We ran r2SCAN (VASP, unrelaxed) on P-doped a-Ti₀.₆₂(Si,Ge)0.38/Si₀.₅Ge₀.₅ contact sample 1 (dopant on Si site 1, plane 4, coordination: 2 Ge + 2 Si) and found that its energy of segregation from the bulk is -0.454 eV and its change in electron Schottky barrier height is -0.793 eV.

When the pathway for SiF₂ insertion into the H₃C-SnH₃ bond is calculated with MP2 (PySCF), the energy of the insertion transition state relative to the free reactants is 107.52 kJ mol⁻¹, the ΔEr is -179.38 kJ mol⁻¹ and the ET − ES of the attacking species is 289.51 kJ mol⁻¹.

We ran PET-MAD (a learned potential) on a Σ5(310) molybdenum grain boundary with C segregated to interstitial positions 1 and 2 as well as the small-volume substitutional site and found that its segregation energy normalised per defect is -1.12 eV and its GB excess volume is 1.29 Å.

We ran PET-MAD (a learned potential) on the O–Ge_Si–O hop of P at Si(001)/SiO₂ (model A, site 32, Ge at the Si⁴⁺ position, θ(Si–O–Si) = 167°, 165°) and found that its energy difference for the hop (final minus initial) is 0.212 eV and its activation energy for migration is 0.562 eV.

When a Σ5(210) grain boundary in Co with S in hole 1 is calculated with r2SCAN (our DFT code, relaxing), the segregation energy normalised per defect is -1.98 eV, the boundary energy γ is -0.827 J/m², the GB excess volume is 0.772 Å and the specific grain boundary resistance is 1.345 fΩ m².

When a Σ11(113) iridium boundary with its compressed lattice site occupied by S solute is calculated with PET-MAD (a learned potential), the segregation energy normalised per defect is -0.47 eV and the GB excess volume is 1.39 Å.

When the Si jump along O-Si⁴⁺-O around site 32 (Si-O-Si bond angles of 149° and 157°) in Si(110)/SiO₂ interface model A strained by -0.1% is calculated with PET-MAD (a learned potential), the energy of formation relative to the atom in the silicon crystal is 3.25 eV and the energy difference for the hop (final minus initial) is 1.15 eV.

We ran BEEF-vdW (Quantum ESPRESSO) on O2 on a monolayer of Ru on Pt(111), with oxygen at 1/4 ML and found that its dissociation barrier of O₂ is 0.00 eV, its adsorption energy of dissociatively adsorbed O₂ is -4.75 eV and its electron work function prior to the arrival of O₂ is 5.52 eV.

We ran r²SCAN on the B-for-Ge substitution at plane 2, site 3 (2 Ge + 2 Si coordination) in a-Ti₀.₆₂(Si,Ge)0.38-on-Si₀.₅Ge₀.₅ contact sample 1 and found that its ΔV on dopant incorporation is -11.5 Å3, its energy change remaining after removal of the dopant is 7e-05 eV and its absolute residual ΔV after dopant removal is 0.0017 Å3.

When a Σ17(410) grain boundary in Mo is calculated with LDA (CP2K, on a learned potential's structure), the specific grain boundary resistance is 0.788 fΩ m².

When substitutional In on Si site 1 (1 Ti and 4 Si neighbors) in layer 1 of the a-Ti₀.₅₀Si₀.₅₀/Si interface (sample 10) is calculated with a tunnelling model on HSE06 + SOC, the log₁₀(ρc in Ω·cm²) is -8.15.

When Sn for Si in plane 3 (site 1, with 4 Si as neighbours) at a contact of amorphous Ti0.50Si0.50 on Si, sample 3 is calculated with r²SCAN, the ΔV on dopant incorporation is 9.51 Å3, the energy change remaining after removal of the dopant is 0.0015 eV and the absolute residual ΔV after dopant removal is 0.055 Å3.

We ran PET-MAD (a learned potential) on oxygen on Al(111), after 300 L of O2 at 600 K and found that its incremental adsorption energy per atom for the last O atoms is -5.81 eV and its mean Ead of atomic oxygen is -5.82 eV.

When a +3%-strained lead (111) surface with adsorbed O atoms is calculated with the mean of r2SCAN and BEEF-vdW, the oxygen adsorption energy (θ = 1/4 ML) is -1.44 eV, the energy of adsorption of additional oxygen from 1/4 up to 1/2 monolayer coverage is -1.51 eV, the differential O adsorption energy from 1/2 to 1 ML is -1.51 eV, the ν⊥(O) at 1/4 ML is 235 cm^-1 and the surface–subsurface layer swap energy with adsorbed O is 0.00 eV atom⁻¹.

When the Σ11(113) iridium grain boundary with the atom at its largest-volume site removed is calculated with PET-MAD (a learned potential), the segregation energy normalised per defect is -0.106 eV, the boundary energy γ is 2.42 J/m² and the GB excess volume is 0.999 Å.

We ran PET-MAD (a learned potential) on oxygen on a monolayer of Li on Rh(111) at +1% strain and found that its oxygen adsorption energy (θ = 1/4 ML) is -5.14 eV, its energy of adsorption of additional oxygen from 1/4 up to 1/2 monolayer coverage is -3.00 eV, its differential O adsorption energy from 1/2 to 1 ML is -2.97 eV and its ν⊥(O) at 1/4 ML is 235 cm^-1.

When B for Si in plane 3 (site 1, with 4 Si as neighbours) at a contact of amorphous Ti0.50Si0.50 on Si, sample 23 is calculated with r2SCAN (VASP, relaxed), the energy of segregation from the bulk is -0.519 eV, the change in electron Schottky barrier height is 0.402 eV and the ΔV on dopant incorporation is -10.5 Å3.

When the S dopant occupying Si site 6 in the amorphous Ti₀.₅₀Si₀.₅₀ contact film on Si (wide sample 3, neighboring atoms: 7 Ti and 2 Si) is calculated with r²SCAN, the ΔV on dopant incorporation is 2.87 Å3, the energy change remaining after removal of the dopant is 0.0016 eV and the absolute residual ΔV after dopant removal is 0.074 Å3.

When As hopping along O-Hf(for Si⁴⁺)-S(for O) at a Si(110)/SiO2 interface, model E (around 25: Si-O-Si 157° and 138°) at -5.0% strain is calculated with PET-MAD (a learned potential), the energy of formation relative to the atom in the silicon crystal is 3.53 eV and the energy difference for the hop (final minus initial) is -1.50 eV.

We ran r2SCAN (VASP, relaxed, spin orbit: False) on Sb-doped a-Ti₀.₅₀(Si,Ge)0.50/Si₀.₅Ge₀.₅ contact sample 9 (dopant on Si site 2, plane 4, coordination: 1 Ge + 3 Si) and found that its energy of segregation from the bulk is -0.261 eV, its change in electron Schottky barrier height is -0.594 eV and its ΔV on dopant incorporation is 12.5 Å3.

We ran r2SCAN (VASP, relaxed) on the selenium dopant occupying germanium site 3 in atomic plane 3, surrounded by 1 Ti, 1 Ge and 2 Si atoms, in sample 3 of the interface between Si₀.₅Ge₀.₅ and amorphous Ti₀.₆₂(Si,Ge)0.38 and found that its energy of segregation from the bulk is -2.03 eV, its change in electron Schottky barrier height is -0.464 eV and its ΔV on dopant incorporation is 0.783 Å3.

We ran CCSD(T) at the basis limit on the insertion of AlF into H3Si-SnH3 and found that its energy of the insertion transition state relative to the free reactants is 102.12 kJ mol⁻¹ and its ΔEr is -66.81 kJ mol⁻¹.

We ran PET-MAD (a learned potential, free layers: 2, layers: 4) on O₂ on the bare Au(111) surface strained by +4% and found that its dissociation barrier of O₂ is 0.00 eV and its adsorption energy of dissociatively adsorbed O₂ is -2.11 eV.

When Si hopping along Si⁰-C(for Si¹⁺)-CH2(for O) at a Si(110)/SiO2 interface, model A (entry 46: Si-Si 2.36 Å, Si-O-Si 146°) at +1.4% strain is calculated with r2SCAN (VASP, on a learned potential's structure), the energy difference for the hop (final minus initial) is -1.32 eV and the activation energy for migration is 0.6 eV.

When the pathway for SnH(SiH₃) insertion into the H₃Si-PH₂ bond is calculated with OrbMol (a learned potential, on PBE0 structures), the binding energy Eb of the complex is 77.34 kJ mol⁻¹, the energy of the insertion transition state relative to the free reactants is 39.86 kJ mol⁻¹ and the ΔEr is -106.25 kJ mol⁻¹.

We ran r²SCAN on a Σ3(112) boundary in iridium containing an interstitial boron impurity at site 1 and found that its segregation energy normalised per defect is -1.41 eV, its boundary energy γ is -0.295 J/m², its GB excess volume is 0.435 Å and its specific grain boundary resistance is 0.5139 fΩ m².

When O adsorbed on monolayer Pt on Ir(111) after exposure to 1000 L of O₂ at 250 K is calculated with kinetic Monte Carlo on r2SCAN (VASP), the oxygen surface coverage is 0.00 ML.

We ran PET-MAD (a learned potential) on S hopping along O-Si⁴⁺-O in amorphous SiO2 with an oxygen vacancy (around 128: Si-O-Si 166° and 131°) and found that its energy difference for the hop (final minus initial) is -0.253 eV and its activation energy for migration is 1.97 eV.

When a Σ3(111) boundary in molybdenum containing an interstitial oxygen impurity at site 3 is calculated with PET-MAD (a learned potential), the segregation energy normalised per defect is -2.17 eV and the GB excess volume is 0.606 Å.

When oxygen on +3%-strained Pt_ML/Os/Ir(111) is calculated with PET-MAD (a learned potential), the oxygen adsorption energy (θ = 1/4 ML) is -1.81 eV, the energy of adsorption of additional oxygen from 1/4 up to 1/2 monolayer coverage is -1.11 eV, the differential O adsorption energy from 1/2 to 1 ML is -0.16 eV and the ν⊥(O) at 1/4 ML is 407 cm^-1.

When As-doped a-Ti₀.₅₀(Si,Ge)0.50/Si₀.₅Ge₀.₅ contact sample 2 (dopant on Si site 1, plane 5, coordination: 2 Ge + 2 Si) is calculated with a tunnelling model on r2SCAN (VASP, relaxed), the log₁₀(ρc in Ω·cm²) is -9.54.

We ran LDA (CP2K, on a learned potential's structure) on a Σ3 twist (110) grain boundary in Cu, second form, with its roomy atom taken out and its tight atom taken out, in a 2-fold cell and found that its specific grain boundary resistance is 0.2472 fΩ m².